Computed values

Formula, Space group, Case, Method, Remark, Result
"hydroxylated α-Al2O3(0001), with 15.3 bridging OH per nm²", -, "F atom (in F5W; bonded to W) of the adsorbed product of the step O-H* + WF6 → O-WF5* + HF, coverage 0.73 per nm²", r2SCAN on r2SCAN+rVV10 geometries, the product may have lower forms, Bader charge on F in the ground state -0.63 e
bare amorphous InGaZnO4, -, "F atom (bonded to Xe, and to Ga of the surface) of intact adsorbed XeF2, coverage 0.86 per nm²", r2SCAN on r2SCAN+rVV10 geometries, "one small patch, and a learned potential made the glass; at best metastable, as a reacted form is lower", Bader charge on F in the ground state -0.63 e
"OH-terminated m-HfO2(-111) (terminal OH: 2.3 nm⁻², bridging OH: 2.3 nm⁻²)", -, "F atom (bonded to S; one of 5 alike) of intact adsorbed SF6, at a coverage of 0.76/nm²", r2SCAN on r2SCAN+rVV10 geometries, -, Bader charge on F in the ground state -0.67 e; range of initial-state F 1s core-level shifts among like atoms (max − min) 0.09 eV
pristine Cu(111), -, "F atom (bonded to 3 Cu of the surface; one of 3 alike) of reacted BrF3 (split into Br (on Cu) and 3 × F (on Cu)), at a coverage of 1.14/nm²", r2SCAN on r2SCAN+rVV10 geometries, other products may be lower, Bader charge on F in the ground state -0.70 e; q_Bader(F) with the core hole (hole charge included) -0.06 e; adsorbate's uptake of Bader electrons in response to core ionisation (overstates the charge transfer) 0.41; range of initial-state F 1s core-level shifts among like atoms (max − min) 0.11 eV
amorphous SiO2 with 4.1 OH groups/nm², -, "F atom (bonded to B; one of 2 alike) of intact adsorbed BF3, at a coverage of 0.69/nm²", r2SCAN on r2SCAN+rVV10 geometries, "one small patch, and a learned potential made the glass; the surface is metastable, as it has a lower form; at best metastable, as a reacted form is lower", Bader charge on F in the ground state -0.84 e; q_Bader(F) with the core hole (hole charge included) 0.01 e; adsorbate's uptake of Bader electrons in response to core ionisation (overstates the charge transfer) 0.09; range of initial-state F 1s core-level shifts among like atoms (max − min) 0.13 eV
"Si(100)-2×1 surface saturated with H–Si–Si–OH dimers, all oriented the same way within a row", -, "F atom (bonded to Si of the surface) of reacted NF3 (split into N (on Si) and 3 × F (on Si)), at a coverage of 0.85/nm²", r2SCAN on r2SCAN+rVV10 geometries, other products may be lower, Bader charge on F in the ground state -0.85 e; q_Bader(F) with the core hole (hole charge included) -0.04 e; adsorbate's uptake of Bader electrons in response to core ionisation (overstates the charge transfer) 0.20
pristine monoclinic ZrO2(-111), -, "F atom (in F5W; bonded to W; 2.6 Å above the adsorbate-free surface's top heavy atom; one of 2 alike) of reacted WF6 (split into F5W (on O and Zr) and F (on Zr)), at a coverage of 0.75/nm²", r2SCAN on r2SCAN+rVV10 geometries, other products may be lower, Bader charge on F in the ground state -0.58 e; q_Bader(F) with the core hole (hole charge included) 0.05 e; adsorbate's uptake of Bader electrons in response to core ionisation (overstates the charge transfer) 0.36; range of initial-state F 1s core-level shifts among like atoms (max − min) 0.37 eV
"bare cubic TaN(100), distorted", -, "F atom (in C4F6; bonded to C; F-C 1.34 Å; one of 2 alike) of reacted octafluorocyclobutane (split into C4F6 (on Ta) and 2 × F (on Ta)), coverage 0.65 per nm²", r2SCAN on r2SCAN+rVV10 geometries, "the thin slab distorts; the surface is metastable, as it has a lower form; other products may be lower", Bader charge on F in the ground state -0.66 e; q_Bader(F) with the core hole (hole charge included) -0.01 e; adsorbate's uptake of Bader electrons in response to core ionisation (overstates the charge transfer) 0.74
"Ru(0001)-p(2×2)-O (θ = 1/4, hcp sites)", -, "F atom (bonded to Ru of the surface) of reacted NF3 (split into FN (on Ru) and 2 × F (on Ru)), at a coverage of 0.99/nm²", r2SCAN on r2SCAN+rVV10 geometries, other products may be lower, Bader charge on F in the ground state -0.58 e; q_Bader(F) with the core hole (hole charge included) 0.01 e; adsorbate's uptake of Bader electrons in response to core ionisation (overstates the charge transfer) 0.45
rutile SnO2, P42/mnm, "F on O's site next to Zn on Sn's site, charge -1, atom: F with 2 Sn at 2.10 to 2.13 Å, 1 Zn at 2.37 Å and 1 O at 2.67 Å, part of the defect", r²SCAN, -, ground-state Bader charge of F -0.78 e
bare C54-TiSi2(001), -, "F atom (bonded to Ti of the surface; one of 3 alike) of reacted SF6 (split into F3S (on Si) and 3 × F (on Ti)), coverage 0.64 per nm²", r2SCAN on r2SCAN+rVV10 geometries, "the thin slab distorts; the surface is metastable, as it has a lower form; other products may be lower", Bader charge on F in the ground state -0.68 e; q_Bader(F) with the core hole (hole charge included) -0.01 e; adsorbate's uptake of Bader electrons in response to core ionisation (overstates the charge transfer) 0.46; range of initial-state F 1s core-level shifts among like atoms (max − min) 0.14 eV
amorphous Si3N4 with areal densities of 4.3 × 10¹⁴ NH2/cm² and 4.3 × 10¹⁴ NH/cm², -, "F atom (bonded to W; one of 5 alike) of intact adsorbed WF6, at a coverage of 0.86/nm²", r2SCAN on r2SCAN+rVV10 geometries, "one small patch, and a learned potential made the glass; the surface is metastable, as it has a lower form; partly dissociated, with a bond stretched by over 18%; less sure, as electrons probably drifted into a level that the hole pulls down", q_Bader(F) with the core hole (hole charge included) 0.05 e; adsorbate's uptake of Bader electrons in response to core ionisation (overstates the charge transfer) 0.41
Si0.5Ge0.5(100)-(2×1) slab whose dimer atoms each carry one H, -, "F atom (in C2H2F3O2; bonded to C; one of 3 alike) of reacted CF3COOH (turned into C2H2F3O2 (with H from the slab, on Si)), at a coverage of 0.82/nm²", r2SCAN on r2SCAN+rVV10 geometries, one random arrangement of the alloy; other products may be lower, Bader charge on F in the ground state -0.66 e; q_Bader(F) with the core hole (hole charge included) 0.08 e; adsorbate's uptake of Bader electrons in response to core ionisation (overstates the charge transfer) 0.10; range of initial-state F 1s core-level shifts among like atoms (max − min) 0.06 eV
"bare, unpassivated (110) RuAl", -, "F atom (bonded to Mo, and to Al of the surface; F-Mo 2.26 Å, F-surface Al 1.81 Å; one of 2 alike) of intact adsorbed MoF6, at a coverage of 1.00/nm²", r2SCAN on r2SCAN+rVV10 geometries, "partly dissociated, with a bond stretched by over 18%; at best metastable, as a reacted form is lower", Bader charge on F in the ground state -0.82 e; q_Bader(F) with the core hole (hole charge included) -0.10 e; adsorbate's uptake of Bader electrons in response to core ionisation (overstates the charge transfer) 0.48
gaseous nitrosyl fluoride (FNO), -, "F atom (bonded to N), free molecule", r2SCAN on r2SCAN+rVV10 geometries, -, Bader charge on F in the ground state -0.39 e; q_Bader(F) with the core hole (hole charge included) 0.15 e
clean CoSi2(111) surface with Si–Co–Si trilayer termination, -, "F atom (bonded to Ti, and to Si of the surface; one of 2 alike) of intact adsorbed TiF4, at a coverage of 0.91/nm²", r2SCAN on r2SCAN+rVV10 geometries, -, Bader charge on F in the ground state -0.83 e; q_Bader(F) with the core hole (hole charge included) -0.10 e; adsorbate's uptake of Bader electrons in response to core ionisation (overstates the charge transfer) 0.43